Within MGGAC, NiV2S4 [#12] (at the lattice parameters of NiAl2S4) is found to have a maximum site-projected spin moment of 1.911 μ_B.